crystal & space group & method & minimum anti-site pair energy [eV] \\
\hline
orthorhombic ThFe$_2$Al & Pmma & DFT (r2SCAN) & 0.76 \\
CuGaSiSe4 & I-4 & r²SCAN+rVV10 & 0.44 \\